DFT results

Calculations on a (3 0 1) slab of Cd2SiS4 [I-42m] with DFT (r2SCAN) yield a γ_surf of 0.4 J/m^2.

Calculations on a (0 1 0) slab of InAsS3 [Cmc21] with band alignment in G0W0 (on r2SCAN's bands) yield an E_vac − E_VBM at the G0W0 level of 6.56 eV and a G0W0 electron affinity of the most stable surface of 5.02 eV.

Calculations on Cu_i in Cd3Zn2TeSe4 [Imm2] with DFT (r2SCAN) yield a ΔV_rel(Cu_i) of 17.4 Å^3 and a change in total magnetic moment of the cell on adding one Cu atom of 0.00 Bohr magnetons.

With DFT (r2SCAN), we obtain for a (1 1 2) slab of Ce2Ni4AlSi3 [P-4m2] an E_ads(H) from r2SCAN of -0.74 eV, an E_ads(S) from r2SCAN of -2.48 eV and a difference in adsorption energies (H minus S) at the r²SCAN level of 1.74 eV.

With r2SCAN+rVV10, we obtain for NiRu11O48 [P1] a V/N of 14 A^3/atom.

Calculations on the (10-10) surface of BaPd3Au2 [P6/mmm] with DFT (r2SCAN) yield a γ_surf of 1.1 J/m^2.

With r2SCAN+rVV10, we obtain for MgCdZn2S4 [I-42m] a crystal density of 3.83 g/cm^3, a signed distance to the hull of all other phases (positive above) of 32 meV atom⁻¹ and an energy of cohesion of 3.43 eV/atom.

With DFT (r2SCAN), we obtain for Y4Mg3Rh2 [P2/m] a V/N of 25 A^3/atom.

With DFT (r2SCAN), we obtain for Nb3Tc2 [P4/mmm] a V/N of 16 A^3/atom.

With hybrid DFT (HSE06), we obtain for Mg4TeSe2S [Pmn21] a calculated minimum direct band gap of 3.60 eV, a crystal density of 3.19 g/cm^3 and a signed distance to the hull of all other phases (positive above) of 16 meV atom⁻¹.

With HSE06+D3, we obtain for CdAlSbSe [R3m] a magnetic moment of 0.0 μB/atom.

With a search for surface states (r2SCAN+rVV10), we obtain for CdZn4Se5 [R3m] (remark: may differ on a face or cut of like energy) a calculated in-gap extent of unoccupied surface states below the bulk CBM of 0.00 eV, a calculated in-gap extent of occupied surface states above the bulk VBM of 0.00 eV and a calculated energy range of the band gap covered by surface states of 0.00 eV.

With r2SCAN+U, we obtain for a (1 2 1) slab of Y16Mo15O48Te [P-1] a γ_surf of 1.5 J/m^2.

With r2SCANh, we obtain for ilmenite-type MgSnO3 [R-3] (elements: metals) a formation energy E_f of the most favorable swap defect between two different elements of 0.72 eV.

With r2SCAN+rVV10, we obtain for chalcopyrite MgGeP2 a bulk modulus K of 73 GPa.

With the study of a defect (r2SCAN, along one configuration coordinate), we obtain for Ga_Sn in Sn5W8O22 [P63/m] a full width at half-maximum (FWHM) of the defect-related PL band at 300 K of 0.56 eV and a Huang-Rhys factor of the defect of 27.8.

Calculations on KTaWO6 [R3m] with DFT (r2SCAN) yield a crystal density of 6.93 g/cm^3, a signed distance to the hull of all other phases (positive above) of 52 meV atom⁻¹ and an energy of cohesion of 6.39 eV/atom.

Calculations on V3Zn [Pm-3n] with DFT (r2SCAN) yield a modulus of rigidity (G) of 64 GPa and a Young modulus of 166 GPa.

With DFT-PBEsol, we obtain for a (0 0 1) slab of Zr4TaAl3 [I4/mcm] a γ_surf of 2.1 J/m^2.

Calculations on ZnTe (non-spin-polarized) with r2SCAN+rVV10 yield a crystal density of 5.70 g/cm^3 and an energy of cohesion of 2.63 eV/atom. Experimentally, ZnTe (F-43m) has a cohesive energy of 2.28 eV per atom (printed per chemical bond, four bonds per atom pair). Experimentally, ZnTe (zincblende, F-43m) has a density of 5.639 g/cm³.

Calculations on HoMgNi [P-62m] with DFT (r2SCAN) yield a formation energy of -0.3 eV/atom.

With DFT (r2SCAN), we obtain for SrZnGe2 [Cmcm] a modulus of rigidity (G) of 31 GPa and a Young modulus of 79 GPa.

Calculations on Ba2MgO3 [C2/c] with G0W0 with the Bethe-Salpeter equation (from r2SCAN) yield a calculated E_g^opt (G0W0+BSE) of 5.13 eV, a lowest direct exciton energy (G0W0+BSE) of 5.13 eV and a calculated exciton binding energy included in the optical gap of 0.64 eV.

With r2SCAN+rVV10, we obtain for a (0 1 0) slab of realgar (As4S4) an ionization potential of 5.8 eV.

Calculations on Ga4SnSb2Te [I-4] with DFT (r2SCAN) (remark: no self-trapped carrier was found) yield a hole self-trapping energy of 0.00 eV.

With r2SCAN+rVV10, we obtain for Ba3Si2As4 [C2/c] a magnetic moment of 0.0 μB/atom.

Calculations on Bi15Sc16TaS48 [R3] with DFT (r2SCAN) (remark: the magnetic order is undecided) yield a magnetic moment of 0.0 μB/atom.

Calculations on LaMgGa4 [P6/mmm] with DFT (r2SCAN) yield a V/N of 20 A^3/atom.

With r2SCAN+U, we obtain for Ba2Ti5O9 [Pmm2] a calculated E_g of 0.2 eV.

Calculations on double perovskite Sr2NdTaO6 with a search for hops corrected in HSE06 (with a learned potential, which alone relaxed some or all structures) yield an activation energy for oxygen migration in all three dimensions by the vacancy mechanism, calculated with HSE06 of 1.08 eV.

With r2SCAN+rVV10, we obtain for AgIn3As2S2 [P-4m2] a V/N of 26 A^3/atom.

With r2SCAN+D4, we obtain for Sb3AsTe6 [Cm] a V/N of 32 A^3/atom.